1. InRb6P3S14 (C2/c, No. 15), vacancy on the sulfur sublattice (V_S), at (0.04, 0.48, 0.13), Wyckoff 8f: r2SCAN+rVV10 with HSE06 band edges (remark: From another starting structure this defect rearranged the whole cell, so a lower form exists, its energies are upper limits, and its levels may be wrong) N_unpaired (q = 0) 0.00, N_unpaired (q = -1) 1, N_unpaired (q = -2) 0.00
2. ordered CdTe0.5Se0.5 (P-4m2, No. 115), tellurium-on-cadmium antisite (Te_Cd): r2SCAN+rVV10 with HSE06 band edges (remark: further charges may be stable) N_unpaired (q = +2) 0.00, N_unpaired (q = +1) 1, N_unpaired (q = 0) 0.00
3. CaH2P2O7 (C2/c), Li on Ca's site: r2SCAN with HSE06 band edges (remark: further charges may be stable) N_unpaired (q = 0) 1, N_unpaired (q = -1) 0.00
4. Li2OHI (Pnma, No. 62), iodine self-interstitial (I_i): r2SCAN with HSE06 band edges N_unpaired (q = +1) 0.00, N_unpaired (q = 0) 1, N_unpaired (q = -1) 0.00
5. Ga2CaO4 (Pna21, No. 33), gallium self-interstitial (Ga_i): r2SCAN with HSE06 band edges N_unpaired (q = +3) 0.00, N_unpaired (q = +2) 1, N_unpaired (q = +1) 0.00
6. black P, substitutional selenium impurity (Se_P): r2SCAN+rVV10 with HSE06 band edges N_unpaired (q = +1) 0.00, N_unpaired (q = 0) 1
7. MgSrF4 (Cmc21, No. 36), scandium substitutional on magnesium (Sc_Mg): r2SCAN with HSE06 band edges N_unpaired (q = +1) 0.00, N_unpaired (q = 0) 1, N_unpaired (q = -1) 0.00
8. YBaKSi2O7 (P21/c, No. 14), vacancy on the barium sublattice (V_Ba): r2SCAN with HSE06 band edges (remark: further charges may be stable) N_unpaired (q = +1) 1, N_unpaired (q = -1) 1, N_unpaired (q = -2) 0.00
9. CdZnTe2 (Cm), In on Cd's site, site 2a at 0 0 0: r2SCAN+rVV10 with HSE06 band edges N_unpaired (q = +1) 0.00, N_unpaired (q = 0) 1, N_unpaired (q = -1) 0.00
10. AlSnSbO6 (P-31c), W on Sb's site: r2SCAN with HSE06 band edges (remark: further charges may be stable) N_unpaired (q = +1) 0.00, N_unpaired (q = 0) 1
11. VInO4-V, cobalt substitutional on indium (Co_In): r2SCAN with HSE06 band edges (remark: further charges may be stable) N_unpaired (q = +3) 3, N_unpaired (q = +1) 5, N_unpaired (q = 0) 4, N_unpaired (q = -1) 3
12. SnGeS3 (P21/c, No. 14), nitrogen substitutional on sulfur (N_S), 4e site (0.05, 0.68, 0.92): r2SCAN+rVV10 with HSE06 band edges (remark: further charges may be stable) N_unpaired (q = 0) 1, N_unpaired (q = -1) 0.00
13. normal spinel TiMg2O4 (Fd-3m, No. 227), titanium-on-magnesium antisite (Ti_Mg): r2SCAN with HSE06 band edges (remark: further charges may be stable) N_unpaired (q = +2) 0.00, N_unpaired (q = +1) 1, N_unpaired (q = 0) 2
14. Gd2S3-type Y2O3, magnesium substitutional on yttrium (Mg_Y), 4c position, (x, y, z) = (0.18, 0.25, 0.2): r2SCAN with HSE06 band edges N_unpaired (q = +1) 0.00, N_unpaired (q = 0) 1, N_unpaired (q = -1) 0.00
15. Al2SbAs (I-42d), Al vacancy: r2SCAN+rVV10 with HSE06 band edges (remark: further charges may be stable) N_unpaired (q = +1) 0.00, N_unpaired (q = 0) 3, N_unpaired (q = -1) 2, N_unpaired (q = -2) 1, N_unpaired (q = -3) 0.00
16. rhombohedral TiBaO3, cobalt substitutional on titanium (Co_Ti): r2SCAN with HSE06 band edges (remark: further charges may be stable) N_unpaired (q = +2) 3, N_unpaired (q = 0) 5, N_unpaired (q = -1) 4, N_unpaired (q = -2) 3, N_unpaired (q = -3) 2
17. MoW2Se6 (P-6m2, No. 187), rhenium substitutional on tungsten (Re_W): r2SCAN+rVV10 with HSE06 band edges N_unpaired (q = +1) 0.00, N_unpaired (q = 0) 1, N_unpaired (q = -1) 0.00
18. Li5ReO6 (C2/m), W on Re's site: r2SCAN with HSE06 band edges N_unpaired (q = +3) 0.00, N_unpaired (q = +2) 1, N_unpaired (q = +1) 0.00, N_unpaired (q = 0) 1, N_unpaired (q = -1) 0.00
19. TiCa2O4 (Pnma, No. 62), fluorine substitutional on oxygen (F_O), 8d: 0.16, 0.54, 0.28: r2SCAN with HSE06 band edges N_unpaired (q = +1) 0.00, N_unpaired (q = 0) 1, N_unpaired (q = -1) 0.00
20. K2TeO3 (P-3, No. 147), barium substitutional on potassium (Ba_K), 1a site at (0, 0, 0): r2SCAN with HSE06 band edges (remark: further charges may be stable) N_unpaired (q = +1) 0.00, N_unpaired (q = 0) 1
21. ε-MoO3, carbon substitutional on oxygen (C_O), 2e site (0.23, 0.25, 0.45): r2SCAN+rVV10 with HSE06 band edges N_unpaired (q = +4) 0.00, N_unpaired (q = +3) 1, N_unpaired (q = +2) 0.00, N_unpaired (q = +1) 1
22. Y2SrO4 (Cmcm, No. 63), vacancy on the strontium sublattice (V_Sr): r2SCAN with HSE06 band edges (remark: further charges may be stable) N_unpaired (q = +1) 1, N_unpaired (q = -1) 1, N_unpaired (q = -2) 0.00
23. marcasite-type RuTe2 (Pnnm), Ru vacancy: r2SCAN with HSE06 band edges (remark: further charges may be stable) N_unpaired (q = 0) 0.00, N_unpaired (q = -1) 1, N_unpaired (q = -2) 0.00
24. AlGaSrS4 (P4/nbm, No. 125), magnesium substitutional on gallium (Mg_Ga): r2SCAN with HSE06 band edges (remark: further charges may be stable) N_unpaired (q = 0) 1, N_unpaired (q = -1) 0.00
25. C6H7N3O3 (P212121, No. 19), vacancy on the hydrogen sublattice (V_H), 4a site at (0.05, 0.38, 0.37): r2SCAN+rVV10 with HSE06 band edges N_unpaired (q = +1) 0.00, N_unpaired (q = 0) 1, N_unpaired (q = -1) 0.00
26. PtRb2Cl6 (Fm-3m, No. 225), nickel substitutional on platinum (Ni_Pt): r2SCAN+rVV10 with HSE06 band edges (remark: further charges may be stable) N_unpaired (q = 0) 0.00, N_unpaired (q = -1) 1, N_unpaired (q = -2) 2
27. MgCu2SiS4 (I-42m, No. 121), phosphorus substitutional on silicon (P_Si): r2SCAN with HSE06 band edges N_unpaired (q = +1) 0.00, N_unpaired (q = 0) 1, N_unpaired (q = -1) 0.00, N_unpaired (q = -3) 0.00
28. CaSrNF (R3m, No. 160), vacancy on the calcium sublattice (V_Ca): r2SCAN with HSE06 band edges N_unpaired (q = -1) 1, N_unpaired (q = -2) 0.00
29. Mg3CaGeN4 (Cm, No. 8), cobalt substitutional on magnesium (Co_Mg), 2a site at (0.34, 0, 0.54): r2SCAN with HSE06 band edges (remark: further charges may be stable) N_unpaired (q = +1) 4, N_unpaired (q = 0) 3
30. Cr2GaRbO8 (C2/m, No. 12), vacancy on the rubidium sublattice (V_Rb): r2SCAN with HSE06 band edges N_unpaired (q = +2) 1, N_unpaired (q = +1) 0.00, N_unpaired (q = 0) 1, N_unpaired (q = -1) 0.00
31. beta-PbTeO3, vanadium substitutional on tellurium: r2SCAN with HSE06 band edges (remark: further charges may be stable) N_unpaired (q = +1) 0.00, N_unpaired (q = 0) 1
32. SrSnV2O8 (C2/c), Sr vacancy: r2SCAN with HSE06 band edges (remark: further charges may be stable) N_unpaired (q = +2) 0.00, N_unpaired (q = 0) 0.00, N_unpaired (q = -1) 1, N_unpaired (q = -2) 0.00